DFT results

Ti on Mo's site in free-standing monolayer MoS2 (2H) under 4% biaxial tension by r2SCAN+rVV10 (remark: such values missed their lab check) → (-/0) level relative to the valence band maximum 0.51 eV, (-/0) level's depth below the conduction band minimum 0.37 eV, CTL (0/-1) w.r.t. vacuum -5.39 eV, (2-/-) level relative to the valence band maximum 1.41 eV, (2-/-) level's depth below the conduction band minimum -0.53 eV, CTL (-1/-2) w.r.t. vacuum -4.49 eV
isolated Sn adatom on an unsupported 1T-HfS2 monolayer by r2SCAN+rVV10 (remark: a carrier spreads over the cell; such values missed their lab check) → (+/2+) level relative to the valence band maximum 0.99 eV, (+/2+) level's depth below the conduction band minimum 0.64 eV, CTL (+2/+1) w.r.t. vacuum -5.72 eV, (0/+) level relative to the valence band maximum 1.35 eV, (0/+) level's depth below the conduction band minimum 0.28 eV, CTL (+1/0) w.r.t. vacuum -5.36 eV
ZrSi2 [Cmcm, orthorhombic], point defect Co(Si), most favorable crystallographically distinct site by optB86b-vdW on r2SCAN geometries (remark: not checked against measurements) → Co impurity formation energy, referenced to bulk Co and bulk Si 0.64 eV
Pb2ZrTiO6 [R3m], Ag on Ti's site by HSE (remark: a charge may not be stable) → zero-phonon line energy E_ZPL for capture of an electron by the defect with charge -2 2.63 eV, reorganisation energy λ for electron capture by a centre of charge -2 1.52 eV, average phonon energy for electron capture in charge state -2 55 meV, classical nonradiative multiphonon (NMP) barrier for electron capture in charge state -2 0.21 eV, emission maximum assuming radiative electron capture by a center of charge -2 1.12 eV, emission linewidth at 300 K for electron capture by the -2 charge state 0.77 eV
Ni [Fm-3m, cubic], freestanding 0.69 nm thick membrane with (100) surface orientation, made, 4 atomic layers thick, [011] transport direction, T = 300 K by GGA-PBEsol (remark: not checked against measurements) → G_ball/W (ΔEF = -0.2 eV) 15.3 G₀/nm, G_ball/W (ΔEF = -0.1 eV) 16.5 G₀/nm, G_ball/W (ΔEF = +0.1 eV) 13.7 G₀/nm, G_ball/W (ΔEF = +0.2 eV) 13.0 G₀/nm
SiH3CH3 adsorbed on Si/Ti-terminated C54-TiSi2(131) (axes a < b < c) by rev-vdW-DF2 → shortest Si-Ti distance (adsorbate Si, surface Ti) 2.69 Å, shortest H-Ti distance (adsorbate H, surface Ti) 1.84 Å, intra-adsorbate C–H bond length 1.10 Å, intra-adsorbate C–Si bond length 1.89 Å, maximum Si-H bond length within the adsorbate 1.67 Å
one adsorbed Al atom on a (0001)-oriented Ti substrate compressed by 1.5% along both in-plane directions by r2SCAN+rVV10 (remark: this method missed its lab check on metal adatoms) → adatom adsorption energy, E_ads = E(slab+atom) − E(slab) − E(atom) -3.814 eV
β-Ga2O3 [C2/m, monoclinic], Ti(Ga)–Zn(Ga) center, defect charge 0, Ga site with CN = 6, host d(Ga–O) = 1.94–2.07 Å by r²SCAN (remark: such values missed their lab check) → initial-state chemical shift of the oxygen 1s binding energy for one atom 1.3 Å from the centre of the defect, referenced to the perfect lattice 0.46 eV, initial-state chemical shift of the oxygen 1s binding energy for one atom 1.5 Å from the centre of the defect, referenced to the perfect lattice -0.10 eV, initial-state chemical shift of the oxygen 1s binding energy, referenced to the perfect host, for the atom with the 3rd highest value among 3 distinct kinds located 2.5 Å from the centre of the defect -0.35 eV, initial-state O 1s core-level binding energy shift relative to the pristine crystal for an atom 2.5 Å from the defect center (2nd highest value among 3 inequivalent site types at that distance) -0.24 eV, oxygen 1s initial-state core-level shift (CLS) in binding energy with respect to the pristine crystal, for the one atom with the highest value among 3 inequivalent types 2.5 Å from the center of the defect 0.43 eV, initial-state chemical shift of the oxygen 1s binding energy for one atom 2.6 Å from the centre of the defect, referenced to the perfect lattice 0.07 eV